Within PBEsol, Mo$_2$Cr$_3$C$_2$ (space group C2/m) is found to have a bulk modulus K of 327 GPa. Within GFN1-xTB (tight binding), Pb$_3$CdSe$_4$ (space group P4/mmm) is found to have a bulk modulus K of 79 GPa. Within MACE-MPA-0 (machine-learned potential), Ta$_3$RhFe$_2$Al$_3$ (space group P$\bar{6}$2m) is found to have a bulk modulus K of 186 GPa. Within PET-MAD-S 1.6 (machine-learned potential), CaPbTe2 (space group P4/mmm) is found to have a bulk modulus K of 41 GPa.